Computed values

r2SCAN meta-GGA run on LaZnSbO [P4/nmm, No. 129] finished: electric field gradient Vzz at O = 0.076 ×10²¹ V/m², η of the EFG at O = 0.00, absolute value of the nuclear quadrupole coupling constant of oxygen = 0.047 MHz, max. NQR freq. (O) = 0.014 MHz
r2SCAN+rVV10 run on Ra₂SrN₂ [P3̄m1, No. 164] finished: electric field gradient Vzz at Ra = 19.6 ×10²¹ V/m², η of the EFG at Ra = 0.00, electric field gradient Vzz at Sr = 0.07 ×10²¹ V/m², η of the EFG at Sr = 0.00, absolute value of the nuclear quadrupole coupling constant of strontium = 0.550 MHz, max. NQR freq. (Sr) = 0.092 MHz
r2SCAN meta-GGA run on V₄C₂SbAs [P6̄m2, No. 187] finished: electric field gradient Vzz at As = -9.84 ×10²¹ V/m², η of the EFG at As = 0.00, absolute value of the nuclear quadrupole coupling constant of arsenic = 74.0 MHz, max. NQR freq. (As) = 37.0 MHz
r2SCAN meta-GGA run on Ca2MgPd2 [C2/c] finished: electric field gradient Vzz at Ca = 2.34 ×10²¹ V/m², η of the EFG at Ca = 0.59, absolute value of the nuclear quadrupole coupling constant of calcium = 2.31 MHz, max. NQR freq. (Ca) = 0.477 MHz, electric field gradient Vzz at Mg = -1.91 ×10²¹ V/m², η of the EFG at Mg = 0.28